At the ωB97M-V//ωB97X-D3(BJ) level, gaseous AlH(NH2) (name: amidohydridoaluminium) shows an Al 3p contribution to the orbital from which the electron is removed in vertical ionisation of 43 %, an Al 3s contribution to the orbital from which the electron is removed in vertical ionisation of 32 %, a H 1s contribution to the orbital from which the electron is removed in vertical ionisation of 13 %, a share of the vertical-ionization hole orbital not accounted for by the isolated atoms' occupied shells of 6 % and an rms radius of the hole orbital for vertical ionization of 1.7 Å.

At the ωB97M-V//ωB97X-D3(BJ) level, gaseous AlMe(NH2) (name: amido(methyl)aluminium) shows an Al 3p contribution to the orbital from which the electron is removed in vertical ionisation of 36 %, an Al 3s contribution to the orbital from which the electron is removed in vertical ionisation of 35 %, a C 2p contribution to the orbital from which the electron is removed in vertical ionisation of 10 %, a H 1s contribution to the orbital from which the electron is removed in vertical ionisation of 5 %, a share of the vertical-ionization hole orbital not accounted for by the isolated atoms' occupied shells of 7 % and an rms radius of the hole orbital for vertical ionization of 1.8 Å.

According to ωB97M-V//ωB97X-D3(BJ), gaseous Al(iPr)2 (name: diisopropylaluminium) has an Al 3p contribution to the orbital from which the electron is removed in vertical ionisation of 44 %, an Al 3s contribution to the orbital from which the electron is removed in vertical ionisation of 23 %, a C 2p contribution to the orbital from which the electron is removed in vertical ionisation of 19 %, a H 1s contribution to the orbital from which the electron is removed in vertical ionisation of 5 %, a share of the vertical-ionization hole orbital not accounted for by the isolated atoms' occupied shells of 6 % and an rms radius of the hole orbital for vertical ionization of 2.0 Å.

At the ωB97M-V//ωB97X-D3(BJ) level, gaseous AlEt2 (name: diethylaluminium) shows an Al 3p contribution to the orbital from which the electron is removed in vertical ionisation of 40 %, an Al 3s contribution to the orbital from which the electron is removed in vertical ionisation of 26 %, a C 2p contribution to the orbital from which the electron is removed in vertical ionisation of 16 %, a H 1s contribution to the orbital from which the electron is removed in vertical ionisation of 6 %, a C 2s contribution to the orbital from which the electron is removed in vertical ionisation of 4 % and a share of the vertical-ionization hole orbital not accounted for by the isolated atoms' occupied shells of 7 %.

At the ωB97M-V//ωB97X-D3(BJ) level, gaseous AlMe(CF3) (name: methyl(trifluoromethyl)aluminium) shows an Al 3p contribution to the orbital from which the electron is removed in vertical ionisation of 38 %, an Al 3s contribution to the orbital from which the electron is removed in vertical ionisation of 31 %, a C 2p contribution to the orbital from which the electron is removed in vertical ionisation of 12 %, a C 2s contribution to the orbital from which the electron is removed in vertical ionisation of 4 %, a share of the vertical-ionization hole orbital not accounted for by the isolated atoms' occupied shells of 7 % and an rms radius of the hole orbital for vertical ionization of 1.8 Å.

At the ωB97M-V//ωB97X-D3(BJ) level, gaseous AlMe(nBu) (name: butyl(methyl)aluminium) shows an Al 3p contribution to the orbital from which the electron is removed in vertical ionisation of 45 %, an Al 3s contribution to the orbital from which the electron is removed in vertical ionisation of 25 %, a C 2p contribution to the orbital from which the electron is removed in vertical ionisation of 15 %, a H 1s contribution to the orbital from which the electron is removed in vertical ionisation of 4 %, a C 2s contribution to the orbital from which the electron is removed in vertical ionisation of 4 % and a share of the vertical-ionization hole orbital not accounted for by the isolated atoms' occupied shells of 6 %.

According to ωB97M-V//ωB97X-D3(BJ), gaseous AlH(SiH3) (name: hydrido(silyl)aluminium) has an Al 3p contribution to the orbital from which the electron is removed in vertical ionisation of 50 %, an Al 3s contribution to the orbital from which the electron is removed in vertical ionisation of 20 %, a Si 3p contribution to the orbital from which the electron is removed in vertical ionisation of 10 %, a H 1s contribution to the orbital from which the electron is removed in vertical ionisation of 9 %, a share of the vertical-ionization hole orbital not accounted for by the isolated atoms' occupied shells of 8 % and an rms radius of the hole orbital for vertical ionization of 2.0 Å.

According to ωB97M-V//ωB97X-D3(BJ), gaseous AlH2(OH2) (name: aquadihydridoaluminium) has an Al 3p contribution to the orbital from which the electron is removed in vertical ionisation of 58 %, an Al 3s contribution to the orbital from which the electron is removed in vertical ionisation of 22 %, a H 1s contribution to the orbital from which the electron is removed in vertical ionisation of 13 %, a share of the vertical-ionization hole orbital not accounted for by the isolated atoms' occupied shells of 7 % and an rms radius of the hole orbital for vertical ionization of 1.8 Å.